We ran ωB97M-V/C-PCM//B3LYP-D4 on the oxidation of the Si–H bond in the silicon cluster model Si(SiH3)(OH)2–H by peracetic acid in water (stepwise oxidation mechanism, 3 additional explicit waters, etchant concentration 1 mol/L) (remark: this method missed its lab check) and found that its relative Gibbs energy of the intermediate adduct (25 °C, separated reactants taken as zero) is 60.9 kJ mol⁻¹ and its ΔG(TS2) vs. separated reactants (H–O forming, Si–H and O–O breaking, 25 °C) is 108.4 kJ mol⁻¹.
We ran ωB97M-V/SMD//B3LYP-D4 on the aqueous cleavage of the B-O bond of BF2-OSi(OH)3 (a cluster model of borosilicate glass) by F⁻ (3 further explicit waters, etchant at 1 mol/L, associative path) (remark: this method missed its lab check) and found that its relative Gibbs energy of the intermediate adduct (25 °C, separated reactants taken as zero) is -48.5 kJ mol⁻¹.
We ran PBE0-D3(BJ)/SMD//B3LYP-D4 on the aqueous cleavage of the Sn-O bond of Sn(CH3)(OH)2-OSn(OH)2CH3 (a cluster model of a tin-oxo resist) by HF with H3O⁺ (with 3 extra waters treated explicitly, 1 mol L⁻¹ preassembled etchant, metal first coordinates the incoming group) (remark: this method missed its lab check; includes the metal's uptake of water; the metal may hold too few waters; forms with a further bridge, which can be much lower, were left out) and found that its G_rel of the intermediate after coordination of a new non-water ligand to the metal and before bond cleavage (25 °C, reference: separated reactants) is -79.8 kJ mol⁻¹, its G_rel of transition state 2 (H transfer and Sn–O bond rupture, 25 °C, zero at the isolated reactants) is -43.3 kJ mol⁻¹ and its Gibbs free energy of the product complex relative to the separated reactants at 25 °C is -66.6 kJ mol⁻¹.
When the cleavage of the Si–Si bond in the Si cluster model SiH2(SiH3)-SiH3 by aqueous F⁻ (no further explicit waters, etchant at 1 mol/L, associative path) is calculated with PBE0-D3(BJ)/SMD//B3LYP-D4 (remark: this method missed its lab check; with so few waters the separated reactants lie too high, so the etchant seems too reactive), the relative Gibbs energy of the intermediate adduct (25 °C, separated reactants taken as zero) is -24.7 kJ mol⁻¹ and the Gibbs free energy of the product complex relative to the separated reactants at 25 °C is 24.7 kJ mol⁻¹.